Calculated properties

When a Mo(Hf) center in baddeleyite-type HfO2 (0 charge state, S = 1, near-C1 symmetry) is calculated with r²SCAN on HSE06 geometries, the sum of Hf atomic spin populations is 0.05 electrons, the sum of Mo atomic spin populations is 1.60 electrons and the sum of O atomic spin populations is 0.35 electrons.